1. Mg2PCl in R3m, #160: vdW-DF-cx (remark: doubtful: the gap is so narrow that the bands may be inverted) effective mass of electrons 0.18 m_e
2. TaLuO4 in P-4m2, #115: DFT (PBE) (remark: doubtful) effective mass of electrons 0.68 m_e
3. TiO2 in P42/nmc, #137: WC effective mass of electrons 0.72 m_e; vs expt.: TiO2 (anatase, I41/amd): electron mass 1 m_e (approximate)
4. Y4AsO4Cl in P2/m, #10, -1% strain applied along the [010] axis: DFT (LDA) effective mass of electrons 0.62 m_e